{"formula": "amorphous In-Ga-Zn oxide (In:Ga:Zn = 2:1:1)", "case": "Ga atom (bonded to 4 O; 2.71 Å from the defect) at interstitial H (charge +1; as a hydroxyl; nearest metals Zn at 2.4 Å, In at 2.6 Å, Zn at 2.6 Å, Ga at 2.7 Å and In at 2.8 Å)", "xc": "HSE06 on r2SCAN geometries", "remark": "such values missed their lab check; a learned potential made the glass; includes a lasting rearrangement of the glass; the sign means little, as η is near 1", "quadrupole coupling C_Q of ⁷¹Ga [MHz]": -10.0}
{"formula": "amorphous form of InGaZnO4", "case": "Ga atom (bonded to 5 O at 1.88 to 1.96 Å), pristine, quenched model 1", "xc": "LAK on r2SCAN geometries", "remark": "such values missed their lab check; a learned potential made the glass", "quadrupole coupling C_Q of ⁷¹Ga [MHz]": 19.8}
{"formula": "amorphous In-Ga-O with In:Ga = 1:1", "case": "Ga atom (bonded to 4 O; to 5 O without the defect; 2.36 Å from the defect) at an O vacancy holding one H (charge +1; as H on metal; the missing O was bonded to 2 In and 2 Ga; nearest metals In at 2.2 Å, Ga at 2.4 Å, Ga at 2.4 Å, In at 2.8 Å and Ga at 3.4 Å)", "xc": "HSE06 on r2SCAN geometries", "remark": "such values missed their lab check; a learned potential made the glass", "quadrupole coupling C_Q of ⁷¹Ga [MHz]": -18.5}
{"formula": "amorphous Ga-Zn-O with Ga:Zn = 1:2", "case": "Ga atom (bonded to 4 O at 1.81 to 1.89 Å), pristine, quenched model 2", "xc": "r2SCAN with semicore states", "remark": "such values missed their lab check; a learned potential made the glass", "quadrupole coupling C_Q of ⁷¹Ga [MHz]": -8.3}
{"formula": "amorphous In-Ga-O with In:Ga = 3:1", "case": "Ga atom (bonded to 4 O; 3.14 Å from the defect) at interstitial H (charge -1; as H on metal; nearest metals In at 1.8 Å, In at 1.9 Å, Ga at 3.1 Å, In at 3.2 Å and In at 3.4 Å)", "xc": "LAK on r2SCAN geometries", "remark": "such values missed their lab check; a learned potential made the glass; usually not the lowest form at this charge; includes a lasting rearrangement of the glass", "quadrupole coupling C_Q of ⁷¹Ga [MHz]": -10.9}
{"formula": "amorphous form of Ga2O3", "case": "Ga atom (bonded to 4 O; 3.85 Å from the defect) at an O vacancy (charge +2; the missing O was bonded to 3 Ga; nearest metals Ga at 1.9 Å, Ga at 2.1 Å, Ga at 2.3 Å, Ga at 3.0 Å and Ga at 3.1 Å)", "xc": "r2SCAN", "remark": "such values missed their lab check; a learned potential made the glass; includes a lasting rearrangement of the glass", "quadrupole coupling C_Q of ⁷¹Ga [MHz]": 22.1, "field-gradient asymmetry η": 0.45}
{"formula": "amorphous In-Ga-Zn oxide (In:Ga:Zn = 1:3:2)", "case": "Ga atom (neighbours O at 1.80, 1.82, 1.86 and 2.00 Å; nearest metal Ga at 3.02 Å; 2.46 Å from the defect) at interstitial H (charge +1; as a hydroxyl; nearest metals Ga at 2.5 Å, Ga at 2.6 Å, In at 2.9 Å, In at 3.3 Å and Zn at 3.5 Å)", "xc": "LAK on r2SCAN geometries", "remark": "such values missed their lab check; a learned potential made the glass", "quadrupole coupling C_Q of ⁷¹Ga [MHz]": 35.7, "field-gradient asymmetry η": 0.67}
{"formula": "a-In–Ga–Zn–O with cation ratio In:Ga:Zn = 1:1:2", "case": "Ga atom (bonded to 4 O; 3.53 Å from the defect) at interstitial H (charge -1; as a hydroxyl; nearest metals Zn at 2.6 Å, Zn at 2.6 Å, Ga at 2.6 Å, Ga at 2.6 Å and In at 2.9 Å)", "xc": "LAK on r2SCAN geometries", "remark": "such values missed their lab check; a learned potential made the glass; metals trap two of the electrons, and in HSE06 such forms are almost never as stable as charge +1; includes a lasting rearrangement of the glass", "quadrupole coupling C_Q of ⁷¹Ga [MHz]": -7.0}
{"formula": "amorphous In-Ga-O with In:Ga = 1:2", "case": "Ga atom (bonded to 5 O at 1.86 to 2.02 Å), pristine, quenched model 1", "xc": "HSE06 on r2SCAN geometries", "remark": "such values missed their lab check; a learned potential made the glass", "quadrupole coupling C_Q of ⁷¹Ga [MHz]": 15.5}
{"formula": "amorphous In-Ga-Zn oxide (In:Ga:Zn = 1:4:1)", "case": "Ga atom (bonded to 4 O; 2.87 Å from the defect) at interstitial H (charge -1; as H on metal; nearest metals Ga at 1.6 Å, Ga at 2.5 Å, In at 2.7 Å, Ga at 2.9 Å and Ga at 3.4 Å)", "xc": "LAK on r2SCAN geometries", "remark": "such values missed their lab check; a learned potential made the glass; usually not the lowest form at this charge", "quadrupole coupling C_Q of ⁷¹Ga [MHz]": -14.9}
{"formula": "amorphous In-Ga oxide (In:Ga = 2:1)", "case": "Ga atom (bonded to 4 O at 1.81 to 1.88 Å) (the lower in coupling of 2 such), defect-free, quenched sample 1", "xc": "r2SCAN", "remark": "such values missed their lab check; a learned potential made the glass", "quadrupole coupling C_Q of ⁷¹Ga [MHz]": 16.9, "field-gradient asymmetry η": 0.70}
{"formula": "amorphous Ga-Zn oxide (Ga:Zn = 5:1)", "case": "Ga atom (bonded to 5 O at 1.81 to 2.10 Å), defect-free, quenched sample 2", "xc": "r2SCAN with semicore states", "remark": "such values missed their lab check; a learned potential made the glass", "quadrupole coupling C_Q of ⁷¹Ga [MHz]": -20.9}
{"formula": "a-In–Ga–Zn–O with cation ratio In:Ga:Zn = 1:1:4", "case": "Ga atom (bonded to 4 O at 1.80 to 1.89 Å), pristine, quenched model 3", "xc": "HSE06 on r2SCAN geometries", "remark": "such values missed their lab check; a learned potential made the glass", "quadrupole coupling C_Q of ⁷¹Ga [MHz]": 11.1}
{"formula": "amorphous In-Ga-Zn oxide (In:Ga:Zn = 2:2:1)", "case": "Ga atom (bonded to 4 O at 1.80 to 1.86 Å), defect-free, quenched sample 6", "xc": "r2SCAN with semicore states", "remark": "such values missed their lab check; a learned potential made the glass", "quadrupole coupling C_Q of ⁷¹Ga [MHz]": -17.9}